F in an interstitial site at the commensurate WSi₂(110)/TiN(111) interface, WSi₂ in its tetragonal form and TiN with Ti termination, areal solute density 1/0.71 nm⁻², commensurate 4:9 surface cells, θ = 0.2°, ε(TiN) = 1.2%, 0.4% by RPBE (remark: the same calculation in r2SCAN missed its lab check; an idealized interface, with no sites tried inside the TiN; the conductor would break within itself first) => Rice-Wang change in the work of separation per solute atom (negative if embrittling) (solute on the WSi2 fracture surface) -2.87 eV